formula	symmetry	system	theory	remark	result
single O atom interacting with a perfect free-standing graphene monolayer	-	-	rev-vdW-DF2 on r2SCAN+rVV10 geometries	barely checked against measurements	adsorption energy at the most favorable site (isolated-atom reference, positive if exothermic) 2.18 eV; energy relative to ½ O2 (at its deepest site) 0.88 eV
copper	Fm-3m	pair of substitutional silicon (replacing copper) and interstitial carbon atoms, pair at 1.84 Å in a cell of 108 lattice sites, no bridging host atoms, 5 Cu in the first shell of C	r2SCAN	not checked against measurements	binding energy Eb (positive values indicate an attractive interaction) 0.081 eV
one Mn atom on free-standing monolayer 1H-MoTe2 with one Mo vacancy	-	-	RPBE on r2SCAN+rVV10 geometries	the same calculation in r2SCAN+rVV10 missed its lab check	adsorption energy at the most stable site, relative to the isolated atom (positive = bound) 6.00 eV; saddle-point energy for passing through, measured from the free-atom limit -1.02 eV; energy relative to an adatom on the pristine sheet at its deepest site -5.83 eV; energy change from an adatom on the pristine sheet to the transition state for crossing the sheet -0.84 eV
Cs adatom on a free-standing graphene sheet with a C monovacancy edged by 3 N dopants, one on each rim site	-	-	r2SCAN+rVV10	this method missed its lab check	adsorption energy at the most stable site, relative to the isolated atom (positive = bound) 3.58 eV; saddle-point energy for passing through, measured from the free-atom limit 7.93 eV; energy at the most stable site relative to bulk Cs -2.81 eV; transition-state energy of through-layer migration, bulk cesium as reference 8.71 eV; energy relative to an adatom on the pristine sheet at its deepest site -1.84 eV; energy change from an adatom on the pristine sheet to the transition state for crossing the sheet 9.67 eV
one Nb atom on free-standing graphene with a six-atom hole (one ring) whose 6 rim atoms are replaced by O	-	-	RPBE on r2SCAN+rVV10 geometries	the same calculation in r2SCAN+rVV10 missed its lab check	adsorption energy at the most stable site, relative to the isolated atom (positive = bound) 0.78 eV; energy relative to an adatom on the pristine sheet at its deepest site -0.06 eV
single Bi atom on free-standing monolayer 1H-WSe2 with one Se of the top layer substituted by O	-	-	HSE06+rVV10 on r2SCAN+rVV10 geometries	the same calculation in r2SCAN+rVV10 missed its lab check	adsorption energy at the most stable site, relative to the isolated atom (positive = bound) 0.50 eV; saddle-point energy for passing through, measured from the free-atom limit 5.27 eV; energy relative to an adatom on the pristine sheet at its deepest site -0.15 eV; energy change from an adatom on the pristine sheet to the transition state for crossing the sheet 5.61 eV
Ga single atom on pristine 1T-phase HfSe2 monolayer, free-standing	-	-	r2SCAN+rVV10	this method missed its lab check	adsorption energy at the most stable site, relative to the isolated atom (positive = bound) 2.17 eV; energy at the most stable site relative to bulk Ga 0.87 eV
aluminum	Fm-3m	pair of substitutional tungsten (replacing aluminum) and interstitial nitrogen atoms, cell with 108 lattice sites, defect–defect distance 3.50 Å, 2 bridging host atoms, N 4-fold coordinated to Al	PBEsol on rescaled r2SCAN geometries	not checked against measurements; takes r2SCAN's k-mesh correction, which is too large for this functional; the interaction reaches far, so further shells and periodic images may matter; may not be converged with the k-mesh	binding energy Eb (positive values indicate an attractive interaction) -0.064 eV
single Ti atom on free-standing monolayer 1H-MoSe2 with one Se of the top layer substituted by O	-	-	rev-vdW-DF2 on r2SCAN+rVV10 geometries	the same calculation in r2SCAN+rVV10 missed its lab check	adsorption energy at the most stable site, relative to the isolated atom (positive = bound) 3.65 eV; saddle-point energy for passing through, measured from the free-atom limit -2.06 eV; energy relative to an adatom on the pristine sheet at its deepest site -1.48 eV; energy change from an adatom on the pristine sheet to the transition state for crossing the sheet 0.11 eV
one Pd atom on free-standing monolayer 1H-MoS2 with one S vacancy in the upper face	-	-	r2SCAN+rVV10	this method missed its lab check	adsorption energy at the most stable site, relative to the isolated atom (positive = bound) 4.55 eV; saddle-point energy for passing through, measured from the free-atom limit 1.52 eV; energy at the most stable site relative to bulk Pd -0.11 eV; transition-state energy of through-layer migration, bulk palladium as reference 5.96 eV; energy relative to an adatom on the pristine sheet at its deepest site -1.90 eV; energy change from an adatom on the pristine sheet to the transition state for crossing the sheet 4.17 eV
one scandium atom on an unsupported 1H-TaS2 monolayer with a pair of sulfur vacancies stacked directly above one another in the two faces	-	-	rev-vdW-DF2	the same calculation in r2SCAN+rVV10 missed its lab check	adsorption energy at the most stable site, relative to the isolated atom (positive = bound) 5.96 eV; saddle-point energy for passing through, measured from the free-atom limit -3.15 eV; energy at the most stable site relative to bulk Sc -1.84 eV; transition-state energy of through-layer migration, bulk scandium as reference 0.97 eV; energy relative to an adatom on the pristine sheet at its deepest site 0.45 eV; energy change from an adatom on the pristine sheet to the transition state for crossing the sheet 3.26 eV
Rh adatom on free-standing single-layer hexagonal BN with a four-atom vacancy (one N plus its three nearest neighbours) whose 6 rim atoms are singly H-terminated	-	-	r2SCAN+rVV10	this method missed its lab check	adsorption energy at the most stable site, relative to the isolated atom (positive = bound) 1.27 eV; saddle-point energy for passing through, measured from the free-atom limit -0.80 eV; energy at the most stable site relative to bulk Rh 4.52 eV; transition-state energy of through-layer migration, bulk rhodium as reference 4.99 eV; energy relative to an adatom on the pristine sheet at its deepest site -0.27 eV; energy change from an adatom on the pristine sheet to the transition state for crossing the sheet 0.20 eV
CuAl2	I4/mcm	H-O pair (interstitial H and interstitial O), θ phase structure, 96-site supercell, 2.90 Å apart, sharing no host neighbours, H beside 2 Al, O beside 4 Al	PBEsol on rescaled r2SCAN geometries	not checked against measurements	binding energy Eb (positive values indicate an attractive interaction) 0.085 eV
one ruthenium atom on an unsupported 1T-phase HfSe2 monolayer with one selenium vacancy on the upper side	-	-	rev-vdW-DF2 on r2SCAN+rVV10 geometries	the same calculation in r2SCAN+rVV10 missed its lab check; may not be converged	adsorption energy at the most stable site, relative to the isolated atom (positive = bound) 5.78 eV; saddle-point energy for passing through, measured from the free-atom limit -4.61 eV; energy relative to an adatom on the pristine sheet at its deepest site -0.92 eV; energy change from an adatom on the pristine sheet to the transition state for crossing the sheet 0.26 eV
one Na atom on free-standing monolayer 1T-SnS2 with two S vacancies, one in each face and as close as they can be	-	-	rev-vdW-DF2 on r2SCAN+rVV10 geometries	the same calculation in r2SCAN+rVV10 missed its lab check; a site away from the opening is lower	adsorption energy at the most stable site, relative to the isolated atom (positive = bound) 2.13 eV; energy relative to an adatom on the pristine sheet at its deepest site 0.16 eV
free-standing pristine h-BN monolayer with one Li adatom	-	-	RPBE on r2SCAN+rVV10 geometries	the same calculation in r2SCAN+rVV10 missed its lab check	adsorption energy at the most stable site, relative to the isolated atom (positive = bound) -0.06 eV; saddle-point energy for passing through, measured from the free-atom limit 6.71 eV
single Ti atom on unsupported 1H-phase WSe2 monolayer with a W vacancy and three of the Se atoms bonded to it also missing, cut from the upper face	-	-	r2SCAN+rVV10	this method missed its lab check	adsorption energy at the most stable site, relative to the isolated atom (positive = bound) 6.61 eV; saddle-point energy for passing through, measured from the free-atom limit -6.50 eV; energy at the most stable site relative to bulk Ti -1.73 eV; transition-state energy of through-layer migration, bulk titanium as reference -1.62 eV; energy relative to an adatom on the pristine sheet at its deepest site -5.06 eV; energy change from an adatom on the pristine sheet to the transition state for crossing the sheet -4.96 eV
one W atom on free-standing monolayer 1T-SnS2 with one S vacancy in the upper face	-	-	RPBE on r2SCAN+rVV10 geometries	the same calculation in r2SCAN+rVV10 missed its lab check; may not be converged	adsorption energy at the most stable site, relative to the isolated atom (positive = bound) 7.64 eV; saddle-point energy for passing through, measured from the free-atom limit -4.43 eV; energy relative to an adatom on the pristine sheet at its deepest site -2.44 eV; energy change from an adatom on the pristine sheet to the transition state for crossing the sheet 0.77 eV
Ti adatom on a free-standing 1H-NbS2 monolayer containing a single top-layer S vacancy	-	-	RPBE on rev-vdW-DF2 geometries	the same calculation in r2SCAN+rVV10 missed its lab check	adsorption energy at the most stable site, relative to the isolated atom (positive = bound) 5.72 eV; saddle-point energy for passing through, measured from the free-atom limit -3.91 eV; energy relative to an adatom on the pristine sheet at its deepest site 0.55 eV; energy change from an adatom on the pristine sheet to the transition state for crossing the sheet 2.36 eV
molybdenum	Im-3m	interstitial H paired with interstitial N, supercell of 108 sites, pair distance 3.56 Å, 1 shared host neighbour, H with 4 and N with 6 neighbouring Mo	RPBE on rescaled r2SCAN geometries	not checked against measurements; the interaction reaches far, so further shells and periodic images may matter	binding energy Eb (positive values indicate an attractive interaction) 0.061 eV
lone indium atom on a free-standing one-layer 1T-SnS2 membrane with two S vacancies, one in each face and as near each other as possible	-	-	HSE06+rVV10 on r2SCAN+rVV10 geometries	the same calculation in r2SCAN+rVV10 missed its lab check	adsorption energy at the most stable site, relative to the isolated atom (positive = bound) 2.28 eV; saddle-point energy for passing through, measured from the free-atom limit -0.90 eV; energy relative to an adatom on the pristine sheet at its deepest site -0.06 eV; energy change from an adatom on the pristine sheet to the transition state for crossing the sheet 1.32 eV
one Ir atom on free-standing graphene with a single C vacancy, at 6% biaxial tension	-	-	rev-vdW-DF2 on r2SCAN+rVV10 geometries	the same calculation in r2SCAN+rVV10 missed its lab check	adsorption energy at the most stable site, relative to the isolated atom (positive = bound) 10.90 eV; saddle-point energy for passing through, measured from the free-atom limit -9.85 eV; energy relative to an adatom on the pristine sheet at its deepest site -8.87 eV; energy change from an adatom on the pristine sheet to the transition state for crossing the sheet -7.82 eV
Li adatom on a free-standing 1H-MoTe2 monolayer containing a single top-layer Te vacancy	-	-	HSE06+rVV10 on r2SCAN+rVV10 geometries	the same calculation in r2SCAN+rVV10 missed its lab check	adsorption energy at the most stable site, relative to the isolated atom (positive = bound) 2.85 eV; saddle-point energy for passing through, measured from the free-atom limit -0.54 eV; energy relative to an adatom on the pristine sheet at its deepest site -1.25 eV; energy change from an adatom on the pristine sheet to the transition state for crossing the sheet 1.06 eV
one Au atom on free-standing graphene with a divacancy whose 4 rim atoms are replaced by N and O in turn	-	-	HSE06+rVV10 on r2SCAN+rVV10 geometries	the same calculation in r2SCAN+rVV10 missed its lab check	adsorption energy at the most stable site, relative to the isolated atom (positive = bound) 0.61 eV; saddle-point energy for passing through, measured from the free-atom limit 0.27 eV; energy relative to an adatom on the pristine sheet at its deepest site -0.30 eV; energy change from an adatom on the pristine sheet to the transition state for crossing the sheet 0.58 eV